{"compound": "orthorhombic Al5AsTe2Se2", "space_group": "Immm, No. 71", "method": "r²SCAN", "volume [Å³/atom]": 22}
{"compound": "cubic K2NaZnF6", "space_group": "Fm-3m, No. 225", "method": "r²SCAN", "volume [Å³/atom]": 14}
{"compound": "orthorhombic SrCa2Te3", "space_group": "Immm, No. 71", "method": "HSE12+SOC", "calculated min. direct gap [eV]": 3.102}
{"compound": "La6SiGe2Se3", "space_group": "C2/m", "system": "neutral Ge vacancy, 36-atom cell, from the pure elements", "method": "PBEsol", "formation energy [eV]": 1.8}
{"compound": "monoclinic Co2Hf3Ge4 (010) surface", "space_group": "C2/m, No. 12", "system": "7.9 Å film", "method": "LDA", "remark": "doubtful", "workfunction [eV]": 4.5}
{"compound": "tetragonal Ta2VO6", "space_group": "P4_2/mnm, No. 136", "system": "P at the O position (P_{O}) (site 2 of 2), 1 in 24", "method": "HSE06", "remark": "not the ground state", "substitutional energy [eV]": 7.0}
{"compound": "Ge2Sb4S3Te5", "space_group": "Cm", "system": "Cu substituting for Ge (site 2 of 2), 1 in 6", "method": "r²SCAN", "remark": "doubtful", "total magnetic moment per cell [μB]": 0.322, "maximum local spin moment [μB]": 0.024}
{"compound": "Cd2Si2SbPAs2", "space_group": "C2", "method": "LDA", "calculated bandgap energy [eV]": 0.4}
{"compound": "CdIn4P4Se", "space_group": "R3m", "system": "(11-20) surface, 6.3 Å film", "method": "r²SCAN", "E_surf [J/m2]": 0.7}
{"compound": "trigonal YScSe2", "space_group": "P-3m1, No. 164", "system": "neutral vacant Se site (Va_{Se}), 36-atom cell, from the pure elements", "method": "HSE06", "remark": "doubtful: it includes the strain energy of another functional's geometry", "formation energy [eV]": 4.7}
{"compound": "monoclinic BaN6 (010) surface", "space_group": "P2_1/m, No. 11", "system": "10.8 Å film", "method": "HSE06", "calculated min. direct gap [eV]": 5.004}
{"compound": "hexagonal Nb4CuGaC2", "space_group": "P-6m2, No. 187", "method": "PBEsol", "enthalpy of formation [eV atom⁻¹]": -0.4}
{"compound": "hexagonal VWPt6", "space_group": "P-6m2, No. 187", "method": "r²SCAN", "a [Å]": 5.492, "unit-cell edge length c [Å]": 4.587}
{"compound": "TaPtSe5", "space_group": "Cmcm", "system": "sheet, 1 layer", "method": "rev-vdW-DF2", "workfunction [eV]": 5.6}
{"compound": "Hf5Ge3", "space_group": "P63/mcm", "system": "Sb substituting for Ge, 1 in 12", "method": "PET-MAD-S 1.6 (machine-learned potential)", "substitutional energy [eV]": 0.6}
{"compound": "Pt4S5Te3", "space_group": "Pm", "system": "sheet, 2 layers", "method": "r2SCAN+D3(BJ)-ATM+SOC", "remark": "doubtful", "workfunction [eV]": 4.5}
{"compound": "tetragonal U2MoWN8", "space_group": "I4/mmm, No. 139", "method": "PBEsol+SOC", "enthalpy of formation [eV atom⁻¹]": -0.5}
{"compound": "V6WGe", "space_group": "Pm-3", "method": "r²SCAN", "density of states within about 0.4 eV of the Fermi energy [states/eV per atom]": 0.857}
{"compound": "Pu3Ga", "space_group": "Pm-3m", "system": "(111) surface, 10.3 Å film", "method": "r²SCAN", "remark": "not the ground state", "calculated bandgap energy [eV]": 0.0}
{"compound": "monoclinic BaPt2GeBi (100) surface", "space_group": "P2_1/m, No. 11", "system": "9.5 Å film", "method": "r²SCAN", "workfunction [eV]": 3.4}
{"compound": "orthorhombic BaPtPdAl2", "space_group": "Cmme, No. 67", "method": "PBEsol", "remark": "doubtful: it relaxed to a cell whose proportions differ from the given one's by over 8%", "single-crystal elastic constant C33 [GPa]": 117.5, "single-crystal elastic constant C44 [GPa]": 29.70, "isotropic Poisson ratio (VRH)": 0.390, "longitudinal acoustic velocity (polycrystalline average) [km/s]": 3.812, "S-wave velocity of the polycrystalline material [km/s]": 1.617, "elastic Debye temperature θ_D [K]": 198.9}
{"compound": "cubic Sc2RuNi (110) surface", "space_group": "Fm-3m, No. 225", "system": "4.4 Å film", "method": "r²SCAN", "remark": "doubtful", "density of states within about 0.2 eV of the Fermi energy [states/eV per atom]": 0.591}
{"compound": "orthorhombic Ta3MoSi2 (110) surface", "space_group": "Fmm2, No. 42", "system": "8.7 Å film", "method": "r2SCAN+SOC", "workfunction [eV]": 4.0}
{"compound": "B2 CoGa", "system": "Be at the Co position (Be_{Co}), 1 in 16", "method": "PBEsol", "substitutional energy [eV]": 1.2}
{"compound": "monoclinic NaP2SbS6", "space_group": "P2_1, No. 4", "method": "DD-r2SCANH", "calculated maximum gap around the Fermi energy [eV]": 3.530, "calculated ε(lowest unoccupied) − ε(highest occupied) [eV]": 3.530}
{"compound": "tetragonal WFe2Al (110) surface", "space_group": "P4/mmm, No. 123", "system": "12.1 Å film", "method": "optB86b-vdW", "workfunction [eV]": 4.9}
{"compound": "monoclinic Ga6NP3As2", "space_group": "Pm, No. 6", "system": "neutral Ga antisite on the P site (Ga_{P}) (site 3 of 3), 24-atom cell", "method": "LDA", "calculated ε(lowest unoccupied) − ε(highest occupied) [eV]": 0.000}
{"compound": "tetragonal YScInN3 (100) surface", "space_group": "P4/nmm, No. 129", "system": "9.9 Å film", "method": "PBEsol", "ionization energy [eV]": 3.9}
{"compound": "orthorhombic Mg2Ir3Zn3", "space_group": "Amm2, No. 38", "system": "neutral vacant Zn site (Va_{Zn}) (12-fold site), 24-atom cell, from the pure elements", "method": "r²SCAN", "formation energy [eV]": 2.7}
{"compound": "monoclinic ZrGe3O8", "space_group": "P2, No. 3", "method": "HISS", "electron effective mass [m₀]": 0.42}
{"compound": "orthorhombic SnSi11", "space_group": "C222, No. 21", "method": "LDA", "calculated maximum gap around the Fermi energy [eV]": 0.364, "calculated ε(lowest unoccupied) − ε(highest occupied) [eV]": 0.364}
{"compound": "AgCu3", "space_group": "Imma", "system": "(001) surface, 14.8 Å film", "method": "r²SCAN", "workfunction [eV]": 4.5}